At the HSE level, Se on Ge's site in diamond-cubic Ge (space group Fd-3m) (remark: a further charge may be stable; this method missed its lab check) shows a lowest stable charge of 0.00 e. According to PBEsol + Landauer transport, the Si-terminated fluorite CoSi2(111) / B20 CoSi(001) junction (bottom-to-top order, 5:3 surface-cell match, maximum strain 2.5%, 7° twist between close-packed rows of successive crystals) (remark: the same calculation in r2SCAN missed its lab check on sharp joins of pure metals; an idealized interface; sensitive to the cell, as the crystal has few channels; its magnetic state is unsure) has a specific resistance of one spin channel alone (spin up) of 46.5 fΩ m² and a specific resistance of one spin channel alone (spin down) of 46.4 fΩ m². At the B3LYP-D4/C-PCM level, H$_3$PO$_4$-induced splitting of Ga(OH)$_2$(H$_2$O)-PH$_2$ (GaP model cluster) at its Ga–P bond under aqueous conditions (3 added explicit waters, c(etchant) = 1 mol/L, via initial addition of the new group to the metal) (remark: this method missed its lab check; the metal has fewer neighbors than in many solids, so may react far more easily than its film; the metal may hold too few waters; ωB97M-V's barriers on metals are below measured ones) shows a Gibbs energy rise at 25 °C (between the two points that set ωB97M-V's barrier) of 60.5 kJ/mol. According to r2SCAN on HSE06 geometries, a gallium–phosphorus divacancy (V$_\text{Ga}$–V$_\text{P}$) in GaP (charge -1, spin 1/2, about Cs symmetry, nucleus: Ga with 4 P at 2.36 to 2.39 Å, 6.78 Å from the atom with the most spin) (remark: this charge is never the stable one; the isotropic part lacks core polarization; in a test radical the isotropic part was over 25% off the all-electron value) has an isotropic ⁶⁹Ga hyperfine coupling a of 17.3 MHz and an axial ⁶⁹Ga hyperfine coupling b (A∥ = a + 2b) of 1.91 MHz.